Simulation summary

We ran PET-OMat-S (machine-learned potential) on PbAs<sub>2</sub>O<sub>6</sub> [P-31m] (remark: without LO-TO splitting) and found that its highest phonon wavenumber at q = 0 (without LO–TO splitting) is 697 cm-1.
We ran SevenNet-l3i5 (machine-learned potential) on FeCo<sub>2</sub>Si<sub>6</sub> [P-3m1] and found that its lowest optical-branch frequency at the BZ center (negative for an imaginary mode) is 58.59 cm-1.
When calcium diiodide [Pnnm] is calculated with r²SCAN (remark: doubtful: it includes the strain energy of another functional's geometry), the ΔE<sub>f</sub> is -1.98 eV/atom. Experimentally, CaI2 (P-3m1) has a formation enthalpy of -127.8 kcal/mol, or -1.847 eV/atom.
We ran PET-OMat-S (machine-learned potential) on NbAsI [Cm] (-1.5% strain applied along the [100] axis) and found that its E<sub>strained</sub> − E<sub>unstrained</sub> is 1.117 meV/atom and its σ<sub>uniaxial</sub> (tensile > 0) is -0.770 GPa.
We ran GGA-PBE on GaBP<sub>2</sub> [R3m] (biaxially strained by +1% in the (0001) plane) and found that its atomic volume is 16.4 Å3/atom.
We ran MEAM (force field) on β-zirconium (remark: doubtful: the cell is unstable against strain in DFT) and found that its bulk modulus B<sub>0</sub> is 101 GPa. In the lab, Zr (hcp, P63/mmc) shows a bulk modulus of 89.8 GPa (polycrystal, 298 K).
We ran GGA-PBE on Cd<sub>2</sub>SeTe [R3m] and found that its c<sub>33</sub> is 66.05 GPa and its c<sub>44</sub> is 12.07 GPa.
We ran PET-MAD-S 1.6+D3(BJ) (machine-learned potential) on caesium silver antimony iodide [Fm-3m] and found that its ΔE<sub>f</sub> is -1.18 eV/atom.
When Pb<sub>2</sub>ZrSnO<sub>6</sub> [Fm-3m] is calculated with GGA-PBE (remark: doubtful), the hole eff. mass (directional harmonic avg.) is 0.783 m_0.
When Na<sub>2</sub>MgCoF<sub>7</sub> [Imma] is calculated with PBE+U, the cell parameter a is 7.253 Å, the lattice constant b is 10.34 Å and the cell length c is 7.463 Å.
When germanium(IV) oxide [C2/c] is calculated with GGA-PBEsol, the min. NN distance for Ge is 1.722 Å.
When LaZn3Si2 [P6/mmm] is calculated with r²SCAN (remark: doubtful: it includes the strain energy of another functional's geometry), the ΔE<sub>f</sub> is -0.17 eV/atom.